Calculated properties

Within DFT (r2SCAN), an O atom (neighbours Ga at 1.87 Å (which has 4 O), Zn at 2.09 Å (4 O), In at 2.15 Å (5 O), In at 2.27 Å (6 O); 2.25 Å from the defect) at an O vacancy (charge +2; the missing O was bonded to 2 In, 1 Ga and 1 Zn; nearest metals In at 2.0 Å, Zn at 2.1 Å, Ga at 2.3 Å, In at 2.8 Å and In at 2.8 Å) in melt-quenched amorphous InGaZnO₄ (quench rate 3 K/ps) (remark: not checked against measurements; a learned potential made the glass; includes a lasting rearrangement of the glass; without the cell's charged background, about 0.2 eV higher per unit of positive charge; with the core hole its sign may differ) is found to have an initial-state O 1s binding energy relative to the average for oxygen in the defect-free film of 0.17 eV and an initial-state O 1s core-level binding energy shift relative to the same atom in the defect-free structure of 0.67 eV.

An O atom (bonded to 1 In, 1 Ga and 2 Zn; 2.97 Å from the defect) at interstitial H (charge -1; as H on metal; nearest metals In at 1.8 Å, Zn at 2.0 Å, In at 2.8 Å, Ga at 2.9 Å and Zn at 3.2 Å) in amorphous multicomponent oxide with In, Ga and Zn cations in a mole ratio of 1:3:2 was studied in DFT (r2SCAN) (remark: not checked against measurements; a learned potential made the glass; usually not the lowest form at this charge; without the cell's charged background, about 0.2 eV higher per unit of positive charge; with the core hole its sign may differ), where its initial-state O 1s binding energy relative to the average for oxygen in the defect-free film equals -0.06 eV and its initial-state O 1s core-level binding energy shift relative to the same atom in the defect-free structure equals -0.32 eV.

Within DFT (r2SCAN), an O atom (bonded to 2 In, 1 Ga and 1 Zn; 3.46 Å from the defect) at an O vacancy (charge +2; the missing O was bonded to 1 In and 2 Ga; nearest metals In at 2.2 Å, Ga at 2.7 Å, Ga at 2.8 Å, In at 3.3 Å and Ga at 3.5 Å) in amorphous multicomponent oxide with In, Ga and Zn cations in a mole ratio of 1:4:1 (remark: not checked against measurements; a learned potential made the glass; without the cell's charged background, about 0.2 eV higher per unit of positive charge; with the core hole its sign may differ) is found to have an initial-state O 1s binding energy relative to the average for oxygen in the defect-free film of 0.38 eV and an initial-state O 1s core-level binding energy shift relative to the same atom in the defect-free structure of 0.15 eV.

An O atom (neighbours Ga at 1.87 Å (which has 4 O), Zn at 1.91 Å (5 O), In at 2.13 Å (4 O), Zn at 2.16 Å (3 O); 2.5 Å from the defect) at interstitial H (charge -1; as H on metal; nearest metals Zn at 1.7 Å, Zn at 1.9 Å, In at 2.2 Å, Zn at 2.7 Å and Ga at 3.5 Å) in amorphous multicomponent oxide with In, Ga and Zn cations in a mole ratio of 1:1:2 was studied in DFT (r2SCAN) (remark: not checked against measurements; a learned potential made the glass; usually not the lowest form at this charge; without the cell's charged background, about 0.2 eV higher per unit of positive charge; with the core hole its sign may differ), where its initial-state O 1s binding energy relative to the average for oxygen in the defect-free film equals 0.24 eV and its initial-state O 1s core-level binding energy shift relative to the same atom in the defect-free structure equals -0.56 eV.

An O atom (bonded to 3 In and 1 Zn; 3.88 Å from the defect) at an O vacancy holding two H (charge +2; as one H on metal and a hydroxyl; the missing O was bonded to 4 In and 1 Zn; nearest metals Zn at 2.0 Å, In at 2.3 Å, In at 2.6 Å, In at 2.7 Å and In at 2.8 Å) in amorphous In-Zn-O with In:Zn = 5:1 was studied in DFT (r2SCAN) (remark: not checked against measurements; a learned potential made the glass; without the cell's charged background, about 0.2 eV higher per unit of positive charge; with the core hole its sign may differ), where its initial-state O 1s binding energy relative to the average for oxygen in the defect-free film equals 0.46 eV and its initial-state O 1s core-level binding energy shift relative to the same atom in the defect-free structure equals 0.13 eV.

Within DFT (r2SCAN), an O atom (bonded to 3 In; 3.75 Å from the defect) at interstitial H (charge -1; as a hydroxyl; nearest metals Zn at 2.6 Å, In at 2.7 Å, In at 2.8 Å, In at 3.0 Å and Ga at 3.2 Å) in amorphous multicomponent oxide with In, Ga and Zn cations in a mole ratio of 2:2:1 (remark: not checked against measurements; a learned potential made the glass; metals trap two of the electrons, and in HSE06 such forms are almost never as stable as charge +1; includes a lasting rearrangement of the glass; without the cell's charged background, about 0.2 eV higher per unit of positive charge; with the core hole its sign may differ) is found to have an initial-state O 1s binding energy relative to the average for oxygen in the defect-free film of -0.10 eV and an initial-state O 1s core-level binding energy shift relative to the same atom in the defect-free structure of 0.09 eV.

An O atom (bonded to 3 In; to 4 In without the defect; 3.55 Å from the defect) at interstitial H (charge -1; as a hydroxyl; nearest metals In at 2.6 Å, In at 2.7 Å, In at 2.8 Å, In at 2.9 Å and In at 3.1 Å) in amorphous In-Ga-O with In:Ga = 3:1 was studied in DFT (r2SCAN) (remark: not checked against measurements; a learned potential made the glass; it may ionize in a larger cell; metals trap two of the electrons, and in HSE06 such forms are almost never as stable as charge +1; without the cell's charged background, about 0.2 eV higher per unit of positive charge; with the core hole its sign may differ), where its initial-state O 1s binding energy relative to the average for oxygen in the defect-free film equals -0.17 eV and its initial-state O 1s core-level binding energy shift relative to the same atom in the defect-free structure equals -0.12 eV.

Within DFT (r2SCAN), an O atom (bonded to 2 Ga and 1 Zn; 3.07 Å from the defect) at an O vacancy holding two H (charge +2; as one H on metal and a hydroxyl; the missing O was bonded to 1 In, 1 Ga and 2 Zn; nearest metals Zn at 1.8 Å, Zn at 2.0 Å, Ga at 2.2 Å, In at 2.9 Å and Zn at 3.3 Å) in amorphous In-Ga-Zn oxide (In:Ga:Zn = 2:1:2) (remark: not checked against measurements; a learned potential made the glass; without the cell's charged background, about 0.2 eV higher per unit of positive charge; with the core hole its sign may differ) is found to have an initial-state O 1s binding energy relative to the average for oxygen in the defect-free film of 0.23 eV and an initial-state O 1s core-level binding energy shift relative to the same atom in the defect-free structure of 0.00 eV.

An O atom (bonded to 1 Ga and 3 Zn; 3.31 Å from the defect) at interstitial H (charge +1; as a hydroxyl; nearest metals Zn at 2.5 Å, Zn at 2.5 Å, Zn at 2.5 Å, In at 2.6 Å and Zn at 3.1 Å) in amorphous multicomponent oxide with In, Ga and Zn cations in a mole ratio of 1:3:6 was studied in DFT (r2SCAN) (remark: not checked against measurements; a learned potential made the glass; without the cell's charged background, about 0.2 eV higher per unit of positive charge; with the core hole its sign may differ), where its initial-state O 1s binding energy relative to the average for oxygen in the defect-free film equals 0.64 eV and its initial-state O 1s core-level binding energy shift relative to the same atom in the defect-free structure equals 0.09 eV.

An O atom (bonded to 1 Ga and 2 Zn; to 1 In, 1 Ga and 2 Zn without the defect; 3.12 Å from the defect) at an O vacancy holding one H (charge +1; as H on metal; the missing O was bonded to 4 Zn; nearest metals Zn at 2.1 Å, Zn at 2.3 Å, Zn at 2.4 Å, Zn at 2.6 Å and Zn at 3.3 Å) in amorphous multicomponent oxide with In, Ga and Zn cations in a mole ratio of 1:1:4 was studied in DFT (r2SCAN) (remark: not checked against measurements; a learned potential made the glass; includes a lasting rearrangement of the glass; without the cell's charged background, about 0.2 eV higher per unit of positive charge; with the core hole its sign may differ), where its initial-state O 1s binding energy relative to the average for oxygen in the defect-free film equals 0.09 eV and its initial-state O 1s core-level binding energy shift relative to the same atom in the defect-free structure equals -0.29 eV.

An O atom (bonded to 3 Ga; 3.52 Å from the defect) at interstitial H (charge -1; as a hydroxyl; nearest metals Ga at 2.3 Å, Ga at 2.5 Å, Ga at 2.6 Å, Ga at 2.9 Å and Ga at 3.2 Å) in amorphous Ga2O3 was studied in DFT (r2SCAN) (remark: not checked against measurements; a learned potential made the glass; metals trap two of the electrons, and in HSE06 such forms are almost never as stable as charge +1; includes a lasting rearrangement of the glass; without the cell's charged background, about 0.2 eV higher per unit of positive charge; with the core hole its sign may differ), where its initial-state O 1s binding energy relative to the average for oxygen in the defect-free film equals 0.12 eV and its initial-state O 1s core-level binding energy shift relative to the same atom in the defect-free structure equals 0.09 eV.

Within DFT (r2SCAN), an O atom (neighbours Zn at 2.04 Å (which has 4 O), Zn at 2.08 Å (4 O), In at 2.19 Å (4 O), In at 2.20 Å (6 O); 2.49 Å from the defect) at an O vacancy (charge +2; the missing O was bonded to 4 In; nearest metals In at 2.4 Å, In at 2.4 Å, In at 2.5 Å, In at 2.7 Å and Zn at 3.0 Å) in amorphous In-Zn-O with In:Zn = 1:2 (remark: not checked against measurements; a learned potential made the glass; the structure isn't a minimum in HSE06; without the cell's charged background, about 0.2 eV higher per unit of positive charge; with the core hole its sign may differ) is found to have an initial-state O 1s binding energy relative to the average for oxygen in the defect-free film of 0.40 eV and an initial-state O 1s core-level binding energy shift relative to the same atom in the defect-free structure of 0.36 eV.

Within DFT (r2SCAN), an O atom (bonded to 2 Ga and 1 Zn; 2.70 Å from the defect) at interstitial H (charge +1; as a hydroxyl; nearest metals Ga at 2.4 Å, Zn at 2.5 Å, Zn at 2.5 Å, Zn at 2.6 Å and Zn at 2.8 Å) in amorphous Ga-Zn oxide (Ga:Zn = 1:2) (remark: not checked against measurements; a learned potential made the glass; includes a lasting rearrangement of the glass; without the cell's charged background, about 0.2 eV higher per unit of positive charge; with the core hole its sign may differ) is found to have an initial-state O 1s binding energy relative to the average for oxygen in the defect-free film of 0.48 eV and an initial-state O 1s core-level binding energy shift relative to the same atom in the defect-free structure of 0.19 eV.

Within DFT (r2SCAN), an O atom (bonded to 2 In and 1 Ga; 3.08 Å from the defect) at an O vacancy holding one H (charge +1; as H on metal; the missing O was bonded to 1 In and 3 Ga; nearest metals Ga at 1.8 Å, In at 2.0 Å, Ga at 2.5 Å, Ga at 2.7 Å and Ga at 3.0 Å) in amorphous In-Ga oxide (In:Ga = 1:1) (remark: not checked against measurements; a learned potential made the glass; without the cell's charged background, about 0.2 eV higher per unit of positive charge; with the core hole its sign may differ) is found to have an initial-state O 1s binding energy relative to the average for oxygen in the defect-free film of 0.37 eV and an initial-state O 1s core-level binding energy shift relative to the same atom in the defect-free structure of 0.22 eV.

Within DFT (r2SCAN), an O atom (bonded to 3 In and 1 Ga; 2.92 Å from the defect) at an O vacancy holding one H (charge -1; as H on metal; the missing O was bonded to 4 In; nearest metals In at 1.7 Å, In at 1.9 Å, In at 2.2 Å, In at 3.1 Å and In at 3.7 Å) in amorphous multicomponent oxide with In, Ga and Zn cations in a mole ratio of 10:1:1 (remark: not checked against measurements; a learned potential made the glass; it may ionize in a larger cell; metals trap two of the electrons, and in HSE06 such forms are almost never as stable as charge +1; without the cell's charged background, about 0.2 eV higher per unit of positive charge; with the core hole its sign may differ) is found to have an initial-state O 1s binding energy relative to the average for oxygen in the defect-free film of 0.24 eV and an initial-state O 1s core-level binding energy shift relative to the same atom in the defect-free structure of -0.07 eV.

An O atom (bonded to 2 In and 2 Zn; 3.28 Å from the defect) at an O vacancy holding one H (charge +1; as H on metal; the missing O was bonded to 2 In and 2 Zn; nearest metals Zn at 1.7 Å, In at 2.5 Å, In at 2.7 Å, Zn at 2.8 Å and Ga at 3.1 Å) in amorphous multicomponent oxide with In, Ga and Zn cations in a mole ratio of 5:1:3 was studied in DFT (r2SCAN) (remark: not checked against measurements; a learned potential made the glass; includes a lasting rearrangement of the glass; without the cell's charged background, about 0.2 eV higher per unit of positive charge; with the core hole its sign may differ), where its initial-state O 1s binding energy relative to the average for oxygen in the defect-free film equals 0.01 eV and its initial-state O 1s core-level binding energy shift relative to the same atom in the defect-free structure equals -0.10 eV.

An O atom (bonded to 3 In and 1 Ga; 3.90 Å from the defect) at interstitial H (charge -1; as H on metal; nearest metals In at 1.8 Å, Ga at 2.6 Å, Zn at 2.7 Å, Zn at 2.7 Å and In at 2.7 Å) in amorphous In-Ga-Zn oxide (In:Ga:Zn = 2:1:1) was studied in DFT (r2SCAN) (remark: not checked against measurements; a learned potential made the glass; usually not the lowest form at this charge; includes a lasting rearrangement of the glass; without the cell's charged background, about 0.2 eV higher per unit of positive charge; with the core hole its sign may differ), where its initial-state O 1s binding energy relative to the average for oxygen in the defect-free film equals 0.43 eV and its initial-state O 1s core-level binding energy shift relative to the same atom in the defect-free structure equals -0.02 eV.

An O atom (bonded to 1 Ga and 2 Zn; 2.34 Å from the defect) at an O vacancy holding two H (charge +2; as one H on metal and a hydroxyl; the missing O was bonded to 2 Ga and 1 Zn; nearest metals Ga at 1.4 Å, Zn at 1.9 Å, Ga at 2.3 Å, Zn at 3.6 Å and Zn at 3.6 Å) in amorphous Ga-Zn oxide (Ga:Zn = 1:5) was studied in DFT (r2SCAN) (remark: not checked against measurements; a learned potential made the glass; includes a lasting rearrangement of the glass; without the cell's charged background, about 0.2 eV higher per unit of positive charge; with the core hole its sign may differ), where its initial-state O 1s binding energy relative to the average for oxygen in the defect-free film equals -0.22 eV and its initial-state O 1s core-level binding energy shift relative to the same atom in the defect-free structure equals -0.02 eV.